Calculated properties

1. vacuum-separated HfO2 (101) slab containing 6 cation planes and constructed from the tetragonal structure (space group P42/nmc), indexed on a 3.6 × 3.6 × 5.2 Å cell, 1×2 cell, bare, doped with 2 La for Hf and 1 O vacancy per 89 Å² cell, dopants in the middle layers: one-shot HSE06 on r2SCAN+rVV10 orbitals and geometries (remark: not checked against measurements; the doped film is only metastable) solution energy (taking up hexagonal La2O3 and giving off monoclinic HfO2) -0.02 eV per La